GGA-PBEsol run on BaSrPt2As2 (space group P-3m1, no. 164), superlattice with a 1 + 1 repeat (remark: doubtful: it includes the strain energy of another functional's geometry) finished: formation energy per atom = -1.0 eV per atom
SevenNet-0 (machine-learned potential) run on TiRu2Al (space group P4/mmm, no. 123) finished: mean atomic volume = 14 A^3/atom
GGA-PBEsol run on FeWSi2 (space group Amm2, no. 38) finished: formation energy per atom = -0.1 eV per atom
optB88-vdW run on InGaO2, sheet finished: formation energy per atom = -1.3 eV per atom